Simulation summary

Within harmonic transition-state theory on RPBE//rev-vdW-DF2, SiH2I2(ads) → SiH2I(ads) + I(ads) on MoSi2(112) (tetragonal, Si termination, O precoverage 12.1 nm⁻²) (in-plane cell area 1.24 nm²) (remark: the layer has a lower arrangement that the search missed; the barrier may be too high, as the path starts above the reactants' lowest state; the surface itself rearranges; the layer rearranges into a higher form than its reference, and a lower one may exist; may include a further rebuilding of the surface) is found to have a log10 of the reaction probability per collision from the gas (300 °C, if the layer doesn't block it) of -38.5. Within harmonic transition-state theory on RPBE//rev-vdW-DF2, Mo(C6H6)(CO)3(ads) → Mo(CO)3(ads) + C6H6(ads) on O-covered Mo(110), initial O coverage 11.4 atoms nm⁻² (1.75 nm² cell) (remark: the layer has a lower arrangement that the search missed; the surface itself rearranges; the layer rearranges into a higher form than its reference, and a lower one may exist; only an estimate, as no saddle converged) is found to have a log10 of the reaction probability per collision from the gas (300 °C, if the layer doesn't block it) of -40.2. HCOOH* → CHOH* + O* on Ir(111) precovered with 11.6 F/nm² (in-plane cell area 1.03 nm²) was studied in harmonic transition-state theory on rev-vdW-DF2 (remark: this method missed its lab check on clean surfaces' barriers; any barrier to entering the layer is left out), where its log10 of the reaction probability per collision from the gas (300 °C, if the layer doesn't block it) equals -5.7. the reaction Ru(EtCp)(dmpd)* → Ru(CH3C(CH)CHC(CH2)CH3)(EtCp)* + H* on Ru(0001) precovered with 10.1 H per nm² (1.59 nm² cell, dmpd: 2,4-dimethylpentadienyl) was studied in harmonic transition-state theory on r2SCAN+rVV10//rev-vdW-DF2 (remark: the same calculation in rev-vdW-DF2 missed its lab check on clean surfaces' barriers; the search may have missed a lower arrangement of the layer; any barrier to entering the layer is left out; may be too fast, as any rise to the separated fragments isn't counted), where its log10 of the reaction probability per collision from the gas (300 °C, if the layer doesn't block it) equals 0.0. Within harmonic transition-state theory on RPBE//rev-vdW-DF2, the reaction Cu(dmap)2* → Cu(CH3N(CH3)CH2CH(CH2)O)(dmap)* + H* on Al-terminated θ-CuAl2(001) precovered with 1.6 dmap per nm² (1.83 nm² cell, dmap: 1-dimethylamino-2-propoxide) (remark: the surface itself rearranges; the layer rearranges into a higher form than its reference, and a lower one may exist; a lower path, on which other bonds change too, may exist; may be too fast, as any rise to the separated fragments isn't counted) is found to have a log10 of the reaction probability per collision from the gas (300 °C, if the layer doesn't block it) of -26.6. HCOOH* → HCOO* + H* on Cp-precovered Rh(111) (1.9 Cp/nm²) (in-plane cell area 1.57 nm²) was studied in harmonic transition-state theory on r2SCAN+rVV10//rev-vdW-DF2 (remark: the same calculation in rev-vdW-DF2 missed its lab check on clean surfaces' barriers; any barrier to entering the layer is left out; the slab's lower magnetic state isn't used), where its log10 of the reaction probability per collision from the gas (300 °C, if the layer doesn't block it) equals 0.0.